Simulation summary

4H-carborundum, Y_{C} center, polytype 4H, site C(k), defect charge +3, Y relaxed off-site (akin to interstitial + adjacent vacancy), defect density 1e20 cm^-3, scattering by free carriers excluded, direction-averaged by r2SCAN + T-matrix and Boltzmann transport (remark: this method missed its lab check on dopants that give free carriers; the defect's scattering is probably a little low) → lattice thermal conductivity at 300 K (free paths limited by boundaries to 20 nm) 19.4 W/(m K), lattice thermal conductivity at 300 K (free paths limited by boundaries to 100 nm) 33.7 W/(m K), lattice thermal conductivity at 300 K (free paths limited by boundaries to 1000 nm) 52.5 W/(m K)
C (space group Fd-3m), interstitial Li, charge +1, no free-carrier scattering, 1e20 defects/cm³ by PBEsol (partly with r2SCAN force constants) + T-matrix and Boltzmann transport (remark: the same calculation in r2SCAN missed its lab check on dopants that give free carriers; from a small supercell, whose images affect the defect strongly) → lattice thermal conductivity at 300 K (with only the defect's force-constant change, as if it had no mass) 1510 W/(m K)
cubic indium(III) phosphide (space group No. 216), B_{P} center, charge state -2, free-carrier scattering neglected by r2SCAN + T-matrix and Boltzmann transport (remark: this method missed its lab check on dopants that give free carriers; the defect's scattering is probably a little low) → lattice thermal conductivity at 300 K (1e17 defects/cm³) 64.2 W/(m K), lattice thermal conductivity at 300 K (1e18 defects/cm³) 63.6 W/(m K), lattice thermal conductivity at 300 K (1e19 defects/cm³) 58.6 W/(m K), lattice thermal conductivity at 300 K (1e20 defects/cm³) 38.9 W/(m K), lattice thermal conductivity at 300 K (1e21 defects/cm³) 19.9 W/(m K)
β-Si3N4 (space group P63/m), Mg on Si's site, charge -2, no free-carrier scattering, 1e20 defects/cm³ by PBEsol (partly with r2SCAN force constants) + T-matrix and Boltzmann transport (remark: the same calculation in r2SCAN missed its lab check on dopants that give free carriers; the defect's scattering is probably a little low; this method makes the pure crystal's conductivity far too high) → lattice thermal conductivity at 300 K (perpendicular to c) 66.4 W/(m K), lattice thermal conductivity at 300 K (along c) 124 W/(m K)
c-boron nitride, Al_{B} center, electrically neutral, 1x10^20 defects/cc by HSE06 (partly with r2SCAN force constants) + T-matrix and Boltzmann transport (remark: the same calculation in r2SCAN missed its lab check) → lattice thermal conductivity at 300 K (with only the defect's mass change) 592 W/(m K), lattice thermal conductivity at 300 K (with only the defect's force-constant change) 599 W/(m K)
zinc-blende Ge0.5Si0.5 (space group No. 216), Ni_{i} center, modeled as ordered, uncharged defects at 1E20/cm³ by PBEsol (partly with r2SCAN force constants) + T-matrix and Boltzmann transport (remark: the same calculation in r2SCAN missed its lab check; the real, disordered material conducts heat much less well; rough, as an atom is too loosely held to be harmonic) → lattice thermal conductivity at 300 K (free paths limited by boundaries to 20 nm) 7.40 W/(m K), lattice thermal conductivity at 300 K (free paths limited by boundaries to 100 nm) 14.9 W/(m K), lattice thermal conductivity at 300 K (free paths limited by boundaries to 1000 nm) 26.4 W/(m K)
alpha-gallia by PBEsol (partly with r2SCAN force constants) + Boltzmann transport (3- and 4-phonon and isotope scattering) (remark: not checked against measurements) → lattice thermal conductivity at 300 K (perpendicular to c) 15.1 W/(m K), lattice thermal conductivity at 300 K (along c) 15.6 W/(m K); vs experiment: Ga2O3 (β, C2/m): thermal conductivity 21 W/(m K)
2H-aluminium nitride, P_{N} center, electrically neutral, 1x10^20 defects/cc by r2SCAN + T-matrix and Boltzmann transport (remark: this method missed its lab check) → lattice thermal conductivity at 300 K (perpendicular to c) 191 W/(m K), lattice thermal conductivity at 300 K (along c) 182 W/(m K)
alpha-gallium(III) nitride, Hg_{Ga} center, q = -1, without phonon-carrier scattering, orientational average by PBEsol (partly with r2SCAN force constants) + T-matrix and Boltzmann transport (remark: the same calculation in r2SCAN missed its lab check on dopants that give free carriers; the defect's scattering is probably a little low; from a small supercell, whose images affect the defect strongly) → lattice thermal conductivity at 300 K (1e17 defects/cm³) 222 W/(m K), lattice thermal conductivity at 300 K (1e18 defects/cm³) 210 W/(m K), lattice thermal conductivity at 300 K (1e19 defects/cm³) 172 W/(m K), lattice thermal conductivity at 300 K (1e20 defects/cm³) 88.5 W/(m K), lattice thermal conductivity at 300 K (1e21 defects/cm³) 27.2 W/(m K)
MgO (magnesia) (space group No. 225), Sb_{Mg} center, charge state +1, free-carrier scattering neglected, defect concentration 1 × 10²⁰ cm⁻³ by PBEsol (partly with r2SCAN force constants) + T-matrix and Boltzmann transport (remark: the same calculation in r2SCAN missed its lab check on dopants that give free carriers) → lattice thermal conductivity at 300 K (with only the defect's mass change) 43.8 W/(m K)
elemental silicon-I, Fe_{Si} center, -1 charge state with 1 unpaired e⁻, excluding scattering by free carriers by HSE06 (partly with r2SCAN force constants) + T-matrix and Boltzmann transport (remark: the same calculation in r2SCAN missed its lab check on dopants that give free carriers; leaves out scattering by the defect's spin or reorientation; rough, as its electronic state depends on the k-points) → lattice thermal conductivity at 300 K (1e17 defects/cm³) 170 W/(m K), lattice thermal conductivity at 300 K (1e18 defects/cm³) 152 W/(m K), lattice thermal conductivity at 300 K (1e19 defects/cm³) 107 W/(m K), lattice thermal conductivity at 300 K (1e20 defects/cm³) 45.9 W/(m K)
B3 aluminium arsenide, Li_{Al} center, charge state -2, free-carrier scattering neglected by HSE06 (partly with r2SCAN force constants) + T-matrix and Boltzmann transport (remark: the same calculation in r2SCAN missed its lab check on dopants that give free carriers; the defect's scattering is probably a little low; the change in the bonds probably reaches beyond the atoms calculated) → lattice thermal conductivity at 300 K (1e17 defects/cm³) 99.8 W/(m K), lattice thermal conductivity at 300 K (1e18 defects/cm³) 97.2 W/(m K), lattice thermal conductivity at 300 K (1e19 defects/cm³) 79.4 W/(m K), lattice thermal conductivity at 300 K (1e20 defects/cm³) 38.9 W/(m K), lattice thermal conductivity at 300 K (1e21 defects/cm³) 14.3 W/(m K)